Computed values

Ag$_2$GeTe$_3$ (Cc); r²SCAN+rVV10; formation energy -0.05 eV per atom
Au$_3$NbTe$_4$ (P$\bar{4}$3m); r²SCAN+rVV10; formation energy -0.24 eV per atom
Rb2Mn3S4 (Ibam); r²SCAN+rVV10; formation energy -1.31 eV per atom
alpha-Mg$_2$V$_2$O$_7$ (P2$_1$/c); r²SCAN; formation energy -2.78 eV per atom; vs observed: Mg2V2O7 (triclinic, P-1): formation enthalpy -2835.9 kJ/mol (298 K)
CuInMo2O8 (C2/c); r²SCAN; formation energy -1.86 eV per atom
GeMoO$_4$ (I4$_1$md); r²SCAN+U; formation energy -1.95 eV per atom
PrOBr (P4/nmm); r²SCAN; formation energy -3.14 eV per atom
Ce$_2$CdO$_2$Se$_2$ (P4$_2$/nmc); r²SCAN; formation energy -2.57 eV per atom
BaYCo$_4$O$_7$ (Cmc2$_1$); r²SCAN+U; formation energy -2.04 eV per atom
Ce2O2Te (I4/mmm); r²SCAN; formation energy -3.21 eV per atom
Ba2VO4 (I4/mmm); r²SCAN+U; formation energy -2.94 eV per atom
SrMg$_2$Al$_2$N$_4$ (Cm); r²SCAN; formation energy -1.26 eV per atom
TeSe$_3$O (P1); r²SCAN+rVV10; formation energy -0.23 eV per atom
Sn3(BF4)F5 (P21/c); r²SCAN+rVV10; formation energy -2.67 eV per atom
CsAu$_3$S$_2$ (P$\bar{3}$m1); r²SCAN+rVV10; formation energy -0.52 eV per atom
Yb2IrGe2 (C2/m); r²SCAN; formation energy -0.87 eV per atom